Computed values

crystal & case & functional & remark & result \\
\hline
YAG (Al$_5$Y$_3$O$_{12}$) & substitutional bismuth on the yttrium site ($\mathrm{Bi_{Y}}$), with the pure elements as reservoirs & rev-vdW-DF2 with HSE06 band edges & not checked against measurements & defect formation energy with E$_F$ halfway between the VBM and CBM 6.70 eV; favored charge state for the Fermi level at the gap center 0.00 e \\
surface reaction AlI$_3$* + CuCl* → AlClI$_3$* + Cu* on an Al/Cu-terminated η2-CuAl(001) slab in the b < c < a axis setting & - & rev-vdW-DF2 & this method missed its lab check; the barrier may be too low, as DFT didn't follow the whole path & E$_a$ relative to separately adsorbed reactants 0.33 eV \\
amorphous SiO$_2$ terminated with free OH groups at 1.4 per nm² & etch step (*O)3Si(OH) + H2O(g) → (*O)2Si(OH)2 + *OH (H2O breaking the Si-O back bond, with a neighbouring group of the surface as the proton's relay), at the Si that starts bonded to O at 1.62, O at 1.63, O at 1.65 and O at 1.66 Å, whose 1.63 Å bond breaks, 1.45 nm² cell & HSE06-D3(BJ)//r2SCAN+rVV10 & one patch of a glass that a learned potential made; one site of one small amorphous model; other bonds change too; the surface is metastable, as it has a lower form & calculated gap between the highest occupied and lowest unoccupied levels of the thin slab with adsorbed products, including surface states 7.03 eV \\
O vacancy in amorphous In2O3 (in cells of 150 atoms) & Fermi level at the conduction band minimum, against ½O2 & DD-PBE0 & a learned potential made the glass; not checked against measurements; some of its traps are shallow in r2SCAN, and may ionise in a larger cell & formation energy spread (1σ) over sites at charge 0 0.46 eV \\